Computed values

Bi1 La2 O2 (space group I4/mmm, tetragonal), r2SCAN structure by LAK + Boltzmann transport with a constant mean free path (remark: the same calculation in r2SCAN missed its lab check; so anisotropic that a polycrystal's value can lie far from the mean; numerically unsure, as it hardly conducts in one direction) → Hall carrier density at 295 K from the absolute value of the average Hall coefficient 1.33 ×10²² cm⁻³